| Compound | Symmetry | Functional | E_form [eV per atom] |
|---|---|---|---|
| Al2Bi2Sr3O3 | P6_3, No. 173 | r2SCANh | -2.18 |